{"compound": "the aqueous cleavage of the Si-Si bond of Si(SiH3)F2-SiH3 (a cluster model of silicon) by F⁻", "system": "3 further explicit waters, etchant at 1 mol/L, associative path", "method": "LC-ωPBE-D3(BJ)/SMD//B3LYP-D4", "remark": "this method missed its lab check", "Gibbs free energy barrier at 25 °C (largest rise from the reactants or any preceding minimum) [kJ mol⁻¹]": 74.2, "log10 of the reaction rate per bond in 1/s from the Eyring equation at 25 °C with 1 M etchant": -0.2}
{"compound": "gaseous (hexafluoroacetylacetonato)(vinyltrimethylsilane)copper (Cu(hfac)(vtms))", "system": "C atom (bonded to 3 H and Si; one of 3 alike), gas phase, single molecule", "method": "r²SCAN ΔSCF on r²SCAN+rVV10 geometries", "remark": "its lab check passed, but lacked some of these elements", "C 1s XPS binding energy on the vacuum scale with single-line experimental calibration [eV]": 289.91, "ΔBE(C 1s) vs. gas-phase CH4 (reference C bonded to 4 H) [eV]": -0.93, "C 1s initial-state shift vs. C bound to 4 H in CH4(g) [eV]": 0.12, "final-state relaxation contribution to the C 1s chemical shift from carbon bonded to 4 hydrogen atoms in the free CH4 molecule [eV]": -1.05}
{"compound": "gaseous GeHMe2Cl", "system": "name: chlorodimethylgermane", "method": "r²SCAN-D4//ωB97X-D3(BJ)", "remark": "not checked against measurements; the ion is at best metastable", "VDE (anion) [eV]": 2.09}
{"compound": "freestanding (100)-oriented tetragonal Hf0.5Zr0.5O2 (P42/nmc) thin film with a thickness of 5 cation layers", "system": "indexed with a = 3.6 Å, b = 3.6 Å, c = 5.2 Å, alternating Hf/Zr layers, no adsorbates", "method": "HSE06 on r²SCAN+rVV10 geometries", "remark": "this method missed its lab check; the k-mesh can miss a band edge", "E_vac − E_VBM(bulk) averaged over both surfaces [eV]": 6.84}
{"compound": "rutile cell of 12 TiO2 formula units with 1 Ti replaced with Pb and 1 O atom removed", "system": "lowest arrangement found, stress-free, space group Pm, the ideal rutile cell's axes a ≤ b, single domain at 0 K and fixed strain", "method": "DFT-PBEsol", "remark": "the same calculation in r2SCAN+rVV10 missed its lab check; the rutile cell is partly reconstructed; the rutile cell can't hold a distortion that may lower it; the cell is polar, so this may be a frozen ferroelectric's response; undoped rutile TiO2 comes out much too soft", "average static dielectric constant": 123, "static dielectric constant along a": 81.4, "static dielectric constant along b": 81.4, "static dielectric constant along c": 206}
{"compound": "gas-phase dissociation Ru(EtCp)Et(CO) → RuEt(CO) + EtCp", "method": "ωB97M-V//ωB97X-D3(BJ)", "remark": "not checked against measurements", "energy required to break the bond at T = 0 K [eV]": 4.11}
{"compound": "amorphous SiO2 with 4.1 OH per nm²", "system": "reaction [C2F3O2]* + Ru(EtCp)2 → EtCp* + [C2F3O2]Ru(EtCp) (Ru(EtCp)2 = bis(ethylcyclopentadienyl)ruthenium) at a full inhibitor layer of CF3COOH (bound by CF3COOH + OH* → C2O2F3* + H2O; 3.4 per nm²), 1.45 nm² cell, gas at 10 Pa", "method": "transition-state theory on rev-vdW-DF2//r²SCAN+rVV10", "remark": "not checked against measurements; crowded by its periodic images; from a constrained structure, not a true saddle; one patch of a glass that a learned potential made; the slab has a lower form; with estimated vibrations", "log10 of net reaction events per site per second at 150 °C, disregarding competing reactions": -36.6, "log10 of net reaction events per site per second at 250 °C, disregarding competing reactions": -30.2, "log10 of net reaction events per site per second at 350 °C, disregarding competing reactions": -25.9}
{"compound": "the product complex of the gas-phase reaction HfI4 + Si(NH2)3 → HfI3 + SiI(NH2)3", "system": "doublet; second reactant: a molecular model of a K centre, which is a threefold Si with an unpaired electron; surface modeled: silicon nitride", "method": "PBE0-D3(BJ)//ωB97X-D3(BJ)", "remark": "not checked against measurements; strong spin-orbit coupling is left out", "enthalpy at 298 K with respect to the infinitely separated reactants [kJ mol⁻¹]": -142.3}
{"compound": "gaseous PbH", "system": "name: lead monohydride", "method": "ωB97M-V without VV10//ωB97X-D3(BJ)", "μ [D]": 1.06}
{"compound": "fluorinated cubic Y2O3(111) (bixbyite structure, θ_F = 9.3 nm⁻²)", "system": "surface Y atom (bonded to 4 O and 3 F; 1.3 Å below the surface's top heavy atom; one of 8 alike)", "method": "r²SCAN on r²SCAN+rVV10 geometries", "remark": "one of several forms of this termination", "ground-state q_Bader(Y) [e]": 2.25, "Bader charge of Y with the core hole (hole charge included) [e]": 2.58, "full span of initial-state Y 3d5/2 XPS shifts within the set of like atoms (highest − lowest) [eV]": 0.44}
{"compound": "Pd3In", "space_group": "Pm-3m", "method": "LAK", "remark": "not checked against measurements", "AFS (sum of spin-up and spin-down) [Å⁻²]": 29.3, "average carrier speed at the Fermi level [×10⁵ m/s]": 6.52, "electronic density of states at the Fermi energy, N(EF) [states/(eV atom)]": 0.690}
{"compound": "BN", "space_group": "F-43m", "system": "point defect H_N, net charge +1, 1 unpaired e⁻, 1E20 defects/cc, free-carrier scattering omitted", "method": "r²SCAN + T-matrix and Boltzmann transport", "remark": "this method missed its lab check on dopants that give free carriers; leaves out scattering by the defect's spin or reorientation", "LTC at room temperature with the defect modelled solely by its mass difference ΔM [W m⁻¹ K⁻¹]": 716}
{"compound": "perovskite-structured LaScO3", "system": "(110)-oriented film under +2% biaxial strain, Pnma phase, pseudocubic axes with a ≤ b", "method": "DFT-PBEsol", "remark": "not checked against measurements", "lattice parameter a [Å]": 4.024, "b-axis length [Å]": 4.024, "c [Å]": 4.108, "formula-unit volume [Å^3]": 66.45, "⟨B–X–B⟩ angle (B = octahedral cation, X = bridging anion) [°]": 147.7, "maximum lattice angle deviation from 90° [°]": 2.4}
{"compound": "gaseous [AlH3]2", "system": "name: aluminium trihydride dimer", "method": "ωB97X-D3(BJ)", "internuclear separation R(Al–Al) [Å]": 2.583, "smallest Al–H separation [Å]": 1.574}
{"compound": "O vacancy near the interface of Hf0.5Zr0.5O2/SiO2 on Si(001)", "system": "0.9 Å into the amorphous Hf0.5Zr0.5O2 from interface 3, the second interface of SiO2 with Hf0.5Zr0.5O2, at a site bonded to 1 Si + 2 Zr", "method": "HISS", "remark": "one site in one model; one charge is only metastable; the glass itself may hold the carrier; the same calculation in HSE06 missed its lab check", "ε(+1/0) − E_VBM, Si [eV]": -0.08, "ε(0/-1) − E_VBM, Si [eV]": 1.55}
{"compound": "scission of SiClF* into SiCl* and F* on the (011) face of PtSi terminated by Si (axes b < a < c)", "method": "RPBE//rev-vdW-DF2", "activation energy from the adsorbed reactant [eV]": 0.76}